Calculated properties

1. Pt4FeAl3 [#156]: DFT (PBEsol) cell volume per atom 14.3 Å3/atom